Q: What does TM give for Hf2GaC (R-3m)?
A: The DOS within ~0.4 eV of E_F is 0.306 states/eV per atom.

Task: estimate the LDA result for mercury at the aluminum position (Hg_Al) (site 3 of 4) in GaAl2N2As (P3m1) (1-in-16 replacement).
Answer: DOS within ~0.4 eV of E_F 0.086 states/eV per atom

Q: What does r²SCAN give for Fe6AlGa2B6 (C2/m)?
A: The DOS within ~0.4 eV of E_F is 0.238 states/eV per atom, the DOS spin polarization near E_F is 5.05 %, the highest spin moment of any atom is 1.615 μ_B and the ΔE_mix vs. Cmmm Fe2AlB2 and Cmmm Fe2GaB2 is -1.419 meV/atom.

Task: estimate the r²SCAN result for a neutral missing platinum atom (v_Pt) (next to 4 Cr and 8 Pt) in CrPt6Ga (P4/mmm) (supercell size: 32 atoms).
Answer: DOS within ~0.4 eV of E_F 0.840 states/eV per atom, DOS spin polarization near E_F 39.04 %, net magnetic moment of the simulation cell (spin only) 10.31 μ_B and highest spin moment of any atom 3.070 μ_B

Q: What does GGA-PBEsol give for bromine at the sulfur position (Br_S) in PtSbS (P213) (1-in-8 replacement)?
A: The DOS within ~0.4 eV of E_F is 0.404 states/eV per atom.

Task: estimate the SOGGA result for MgY2Zn3 (P-3m1).
Answer: DOS within ~0.4 eV of E_F 0.530 states/eV per atom

Task: estimate the GGA-PBEsol result for tin at the arsenic position (Sn_As) in MgRuAs (Pnma) (1-in-8 replacement).
Answer: DOS within ~0.4 eV of E_F 0.429 states/eV per atom

Q: What does r2SCAN+D3(BJ)+SOC give for a neutral missing hafnium atom (v_Hf) (site 1 of 2) in Hf3Ta2NbC6 (P-3m1) (supercell size: 36 atoms)?
A: The DOS within ~0.4 eV of E_F is 0.229 states/eV per atom.

Q: What does r²SCAN give for Ti2GeN (P63/mmc)?
A: The DOS within ~0.4 eV of E_F is 0.524 states/eV per atom.

Q: What does vdW-DF3-opt2 give for zirconium at the vanadium position (Zr_V) in Nb2VMo (F-43m) (1-in-8 replacement)?
A: The DOS within ~0.4 eV of E_F is 1.213 states/eV per atom.

Task: estimate the GGA-PBEsol result for a neutral Sc vacancy (site 1 of 2) in Sc3NbPd12 (P4/mmm) (32-atom cell).
Answer: DOS within ~0.4 eV of E_F 0.611 states/eV per atom

Q: What does AM05 give for silver at the platinum position (Ag_Pt) (next to 3 Ca, 4 Pt, 3 Sn and 1 Y) in CaYPt4Sn2 (P-6m2) (1-in-16 replacement)?
A: The DOS within ~0.4 eV of E_F is 0.474 states/eV per atom.

Q: What does HSE give for MgAu5Al (P4/mmm)?
A: The DOS within ~0.4 eV of E_F is 0.252 states/eV per atom.

Task: estimate the r2SCAN+SOC result for Y7Sc7Te2Se12 (P1) (close pair).
Answer: DOS within ~0.4 eV of E_F 0.559 states/eV per atom

Q: What does TM give for Mg5In6Ga (Immm)?
A: The DOS within ~0.4 eV of E_F is 0.399 states/eV per atom.

Task: estimate the r²SCAN result for a neutral nickel-on-tungsten antisite defect (Ni_W) in WRhPtNi (I-4m2) (supercell size: 32 atoms).
Answer: DOS within ~0.4 eV of E_F 0.817 states/eV per atom